Calculated properties

We ran binary-encounter-Bethe (BEB) theory on Hartree-Fock orbitals with an ωB97M-V threshold on gaseous GeCl(OH) (name: chloro(hydroxo)germanium) (remark: this method missed its lab check) and found that its maximum total EI cross section is 7.94 Å².
We ran binary-encounter-Bethe (BEB) theory on G0W0 levels//ωB97X-D3(BJ) on gaseous IrCp(CO)(N2) (name: carbonyl(cyclopentadienyl)(dinitrogen)iridium) (remark: not checked against measurements) and found that its maximum total EI cross section is 25.2 Å² and its electron energy at the peak of the ionisation cross section is 76 eV.
When gaseous Ir(CO)(NH3) (name: ammine(carbonyl)iridium) is calculated with binary-encounter-Bethe (BEB) theory on G0W0 levels//ωB97X-D3(BJ) (remark: not checked against measurements), the maximum total EI cross section is 15.2 Å² and the electron energy at the peak of the ionisation cross section is 71 eV.
We ran binary-encounter-Bethe (BEB) theory on Hartree-Fock orbitals with an ωB97M-V threshold on gaseous SiHMe3 (name: trimethylsilane) (remark: this method missed its lab check) and found that its maximum total EI cross section is 12.6 Å².